{"formula": "α-cristobalite SiO2(101) surface with 4.9 Cl atoms per nm²", "case": "butanethiol adsorbed, cell footprint 1.63 nm², gas pressure set to 10 Pa", "xc": "transition-state theory on ωB97M-V//r²SCAN+rVV10", "remark": "not checked against measurements", "log10 of the equilibrium fractional coverage by the intact molecule at 250 °C, ignoring reactions": -8.9}